Computed values

[r2SCAN] Na2HgF6 [Fm-3m]: largest atom-resolved magnetic moment = 0.56 μB, net magnetization = 0.00 T, energy gain of the FM state over the most stable alternative spin configuration = -26.2 meV per magnetic atom
[r2SCAN+U] CoPdCl4 [P2/m]: largest atom-resolved magnetic moment = 2.68 μB, net magnetization = 0.00 T, energy gain of the FM state over the most stable alternative spin configuration = -2 meV per magnetic atom
[r2SCAN] Mn3Ni4Cu2Al3 [Immm]: largest atom-resolved magnetic moment = 3.65 μB, net magnetization = 1.04 T, magnitude of the spin polarisation of the Fermi-level density of states = 18 %, energy gain of the FM state over the most stable alternative spin configuration = 36 meV per magnetic atom
[HSE06] Ba2CrOsO6 [P-6m2]: largest atom-resolved magnetic moment = 2.34 μB, net magnetization = 0.00 T
[r2SCAN+U] LuFe4Hf3O12 [P2_1/m]: largest atom-resolved magnetic moment = 3.91 μB, net magnetization = 0.00 T, energy gain of the FM state over the most stable alternative spin configuration = -28 meV per magnetic atom
[PBE] NiCN2 [P63/mmc]: largest atom-resolved magnetic moment = 1.21 μB, net magnetization = 0.00 T, energy gain of the FM state over the most stable alternative spin configuration = -216 meV per magnetic atom
[r2SCAN+U] TmCrTeO6 [P-31c] (remark: 4f moments left out): largest atom-resolved magnetic moment = 2.42 μB, net magnetization = 0.00 T, energy gain of the FM state over the most stable alternative spin configuration = -6 meV per magnetic atom
[r2SCAN] Ag2NiF6 [P21/c]: largest atom-resolved magnetic moment = 1.39 μB, net magnetization = 0.00 T, magnitude of the spin polarisation of the Fermi-level density of states = 100 %
[r2SCAN] MgFeO3 [R3]: largest atom-resolved magnetic moment = 3.74 μB, net magnetization = 0.24 T, energy gain of the FM state over the most stable alternative spin configuration = -40 meV per magnetic atom
[r2SCAN+U] Sr3Co2WO9 [P1]: largest atom-resolved magnetic moment = 2.86 μB, net magnetization = 0.00 T, energy gain of the FM state over the most stable alternative spin configuration = -1 meV per magnetic atom
[r2SCAN] EuNi2Si2 [I4/mmm]: largest atom-resolved magnetic moment = 6.65 μB, net magnetization = 0.00 T, magnitude of the spin polarisation of the Fermi-level density of states = 0.0 %, energy gain of the FM state over the most stable alternative spin configuration = -25 meV per magnetic atom
[r2SCAN+U] KCrTi2O6 [C2/m]: largest atom-resolved magnetic moment = 2.38 μB, net magnetization = 0.00 T, energy gain of the FM state over the most stable alternative spin configuration = -13 meV per magnetic atom
[r2SCAN+U+rVV10] YAcNi2O5 [P4/mmm]: largest atom-resolved magnetic moment = 1.53 μB, net magnetization = 0.00 T, energy gain of the FM state over the most stable alternative spin configuration = -151 meV per magnetic atom
[HSE06] ordered W0.5Mo0.5F3 [P4/mmm]: largest atom-resolved magnetic moment = 1.70 μB, net magnetization = 0.00 T, energy gain of the FM state over the most stable alternative spin configuration = -162 meV per magnetic atom
[r2SCAN+U] K2NiVBr6 [P2_1/c]: largest atom-resolved magnetic moment = 2.66 μB, net magnetization = 0.21 T, energy gain of the FM state over the most stable alternative spin configuration = 2 meV per magnetic atom
[r2SCAN] VFeCo3B5 [P2_1/m]: largest atom-resolved magnetic moment = 1.70 μB, net magnetization = 0.00 T, magnitude of the spin polarisation of the Fermi-level density of states = 0.0 %, energy gain of the FM state over the most stable alternative spin configuration = -35 meV per magnetic atom